## a-SiOCN containing 11 at.% H (Si40O40N18C10H14 cell), reaction Si-N + HBr → Si-Br + H-N of one molecule with one Si-N bond, single representative site, d(Si–N) = 1.73 Å, attacked Si coordination: 3 O + 1 N, leaving N coordination: 3 Si, ∠Si–N–Si = 115° and 122° to the breaking bond
PBE0-D3(BJ) on r2SCAN+rVV10 geometries results
remark: the glass is a bond-switching model
calculated zone-center band gap of the bare supercell before adding the molecule: 6.67 eV
calculated Γ-point band gap of the supercell in the pre-reaction complex: 6.66 eV
calculated band gap E_g of the simulation cell (Γ point, product): 6.54 eV

## vitreous GeSe2, reaction Ge-Se + HBr → Ge-Br + H-Se of one molecule with one Ge-Se bond, local geometry of one site selected for a low transition state: Ge–Se 2.5 Å, Ge–Se–Ge 93°, 3 Se nearest neighbours at the attacked Ge, 2 Ge at the leaving Se
r2SCAN+rVV10 results
remark: a learned potential made the glass
calculated zone-center band gap of the bare supercell before adding the molecule: 1.28 eV
calculated Γ-point band gap of the supercell in the pre-reaction complex: 1.28 eV
calculated HOMO–LUMO gap of the transition-state cell at Γ: 1.42 eV
calculated band gap E_g of the simulation cell (Γ point, product): 1.26 eV

## organosilicate glass (SiCOH) with CH2 as a quarter of its bridges (modelled as Si32C16O48H32), reaction Si-C + H2S → Si-SH + H-C of one molecule with one Si-C bond, at one 1.84 Å bond picked as typical, with the attacked Si bonded to 3 O and 1 C, and the leaving C to 2 H and 2 Si at angles of 110°, 110° and 110° to the bond
PBE0-D3(BJ) on r2SCAN+rVV10 geometries results
remark: the glass is a bond-switching model
calculated zone-center band gap of the bare supercell before adding the molecule: 7.01 eV
calculated Γ-point band gap of the supercell in the pre-reaction complex: 6.93 eV
calculated HOMO–LUMO gap of the transition-state cell at Γ: 4.95 eV
calculated band gap E_g of the simulation cell (Γ point, product): 6.67 eV

## Si52N56H16 supercell representing Si-rich amorphous SiN:H with 13 at% H, reaction Si-Si + HCl → Si-Cl + H-Si of one molecule with one Si-Si bond, one 2.6 Å bond taken for a low-energy product, attacked Si (2 N and 2 Si neighbours) and leaving Si (1 N and 3 Si neighbours at 109°, 112° and 126° to the bond)
PBE0-D3(BJ) on r2SCAN+rVV10 geometries results
remark: the glass is a bond-switching model
calculated zone-center band gap of the bare supercell before adding the molecule: 4.08 eV